compound, space group, method, remark, energy of mixing from CoPt2Cu4 and CoNi2Cu4 in the Immm structure [meV/atom]
monoclinic Co2Ni3PtCu8, "C2, No. 5", r²SCAN, doubtful: it includes the strain energy of another functional's geometry, 2.886